Computed values

- 4H-SiC, Ga–P complex (GaSi–PC), polytype 4H, total charge Q = 0, local symmetry Cs: RPBE at r²SCAN's lattice mean distance from P to 3 Si neighbours (for the defect's P) 2.128 Å